Simulation summary

Crystal & Symmetry & Method & Remark & Result \\
\hline
(100) IrZr$_{2}$ surface & I4/mcm & r²SCAN & - & E$_{surf}$ 1.96 J/m2 \\
Sn$_{2}$Te$_{3}$ & R$\bar{3}$m & Meep, on r2SCAN+rVV10 & - & wire-grid polarizer extinction ratio at 248 nm 19.4 dB; wire-grid polarizer transmittance at 248 nm 48 % \\
TaMgB$_{4}$ & P6/mmm & r²SCAN & - & bulk elastic modulus 210 GPa \\
Sc$_{3}$SiN$_{2}$ & P6$_{3}$/mmc & r²SCAN & - & shear modulus G 114 GPa; modulus of elasticity in tension 274 GPa \\
GaBe$_{2}$Ti$_{2}$ & Cmmm & r²SCAN & - & computed band-gap energy 0.00 eV \\
Ti$_{2}$In$_{3}$FeO$_{10}$ & P2$_{1}$ & r2SCAN+U & - & magnetic moment 0.00 Bohr magnetons per atom \\
DyCu2Al & P63/mmc & r²SCAN & - & theoretical density 7.70 g/cm^3; energy above the convex hull of competing phases 15 meV/atom; total density of states (TDOS) at E$_{F}$ 0.56 per eV per atom \\
Pt$_{3}$La$_{4}$Te & Cmcm & r2SCAN+rVV10, with independent particles & - & k$_{film}$(365 nm) 2.16; thin-film refractive index (n) at λ = 365 nm 2.74 \\
B2 Dy1 Fe5 & Immm & r²SCAN & 4f moments left out & magnetic moment 1.32 Bohr magnetons per atom \\
Sc$_{2}$AsTe & P6$_{3}$/mmc & r²SCAN & - & ΔE$_{f}$ -1.55 eV/atom \\
GaInTe$_{3}$ & Cc & HSE & - & ω$_{max}$(Γ) in HSE06 without LO-TO splitting 226 cm-1; integrated molar absorption coefficient of the strongest IR line at the HSE06 level 151 km/mol per formula unit; volume-normalised total infrared band strength at the HSE06 level 4.40 km/mol per Å³; HSE06 intensity of the strongest IR band as a share of the total IR intensity 20 %; HSE06 frequency of the most intense IR mode 170 cm-1 \\
Ca$_{4}$SrO$_{5}$ & C2/m & r²SCAN & - & theoretical density 3.77 g/cm^3; energy above the convex hull of competing phases 21 meV/atom; cohesive energy (E$_{coh}$) 5.58 eV/atom \\